DFT results

Pb2CdSnS4 (lead cadmium tin sulfide) (Pmm2, No. 25) | PET-OMAD-S (machine-learned potential) | lowest zone-center optical phonon frequency (negative if imaginary): -34.65 cm⁻¹
hafnon (HfSiO4), +0.5% [001] uniaxial strain | HSE06 hybrid DFT | lowest zone-center optical phonon frequency (negative if imaginary): 151.8 cm⁻¹
Cu2InScSe3S (P1, No. 1) | HSE06 hybrid DFT | lowest zone-center optical phonon frequency (negative if imaginary): 57.39 cm⁻¹
double perovskite LiBa2O6I | r2SCAN meta-GGA | lowest zone-center optical phonon frequency (negative if imaginary): 118.7 cm⁻¹